DFT results

Cd$_{5}$HgS$_{4}$Se$_{2}$ (P3m1) | Stillinger-Weber (force field) | bulk elastic modulus 60 GPa
W$_{2}$Al$_{2}$S$_{5}$O$_{3}$ (P1) | DFT (PBEsol) | polycrystalline longitudinal sound velocity 5.726 km s⁻¹ | isotropic aggregate V$_{S}$ 3.051 km s⁻¹ | elastic Debye temperature θ$_{D}$ 407.2 K
Ra$_{4}$BiP$_{3}$H$_{4}$ (R3m) | HSE06 hybrid DFT | average electron effective mass 0.48 m₀
B2 AlPt (Pm-3m) | optB88-vdW | DOS near E$_{F}$ (about ±0.2 eV) 0.342 states/eV per atom
CdAlInS$_{4}$ (I$\bar{4}$) | HSE06 hybrid DFT | computed E$_{g}$ 2.7 eV; vs observed: CdAlInS4 (hexagonal): band gap 3.2 eV
BaMg2H6 (P4/mmm) | PET-OMAD-S (machine-learned potential) | heat of formation -0.3 eV/atom
GeSiN2O (Cc) | r2SCAN meta-GGA | elastic Debye temperature θ$_{D}$ 655.6 K
Y$_{2}$Ga$_{2}$AlAs$_{5}$ (R3m) | r2SCAN meta-GGA | computed min. direct gap 0.946 eV
ordered In$_{0.75}$Ga$_{0.25}$As$_{0.75}$P$_{0.25}$ (Pmm2) | HSE06 hybrid DFT | volumetric mass density 5.292 g cm⁻³ | average nearest-neighbor distance ⟨d$_{NN}$⟩ 2.525 Å | lattice constant a 4.192 Å | cell parameter along the b axis 8.433 Å | cell parameter along the c axis 5.947 Å | mean bond length at the P site for 4-fold coordination 2.509 Å
Ag$_{2}$O$_{3}$ (Fdd2) | SevenNet-0 (machine-learned potential) | heat of formation 0.0 eV/atom; vs observed: formation enthalpy 33.9 kJ/mol (298 K)
FeS (P4/nmm), uniaxial [100] strain of -2% | HISS | computed E$_{g}$ 0.0 eV; vs observed: unstrained FeS (phase not stated): band gap 0.1 eV
NiWP$_{2}$ (P6$_{3}$/mmc) | r2SCAN meta-GGA | lattice constant a 3.334 Å | cell parameter along the c axis 11.16 Å | volumetric mass density 9.414 g cm⁻³ | average nearest-neighbor distance ⟨d$_{NN}$⟩ 2.340 Å